First-principles data

At the DFT-LDA level, SrNbO2Se (P4/mmm) shows a volume of 16.7 Å³ per atom.
According to DFT-LDA, cubic hafnium(IV) sulfide (Pa-3) has a bulk modulus of 126 GPa. Measurements on HfS2 (P-3m1) find a bulk modulus of 31.9 GPa.